First-principles data

tetragonal indium monoxide (I4/mmm), (1 0 1) facet by r²SCAN → ionization energy 5.28 eV
cubic TiPtBa2O6 (Fm-3m), (2 1 1) facet by r2SCAN+U → ionization energy 5.06 eV